Calculated properties

## rhombohedral Ca2ZrSnO6 (R3)
r2SCAN results
largest component of the Pockels tensor: 3.38 pm/V
maximum electro-optic figure of merit n³r: 25.9 pm/V
largest electro-optic n³r normalised to the permittivity along the field: 1.21 pm/V

## tetragonal Sr5OS4 (I4)
r2SCAN and r2SCAN+rVV10 results
largest component of the Pockels tensor: 0.83 pm/V
maximum electro-optic figure of merit n³r: 7.12 pm/V
largest electro-optic n³r normalised to the permittivity along the field: 0.57 pm/V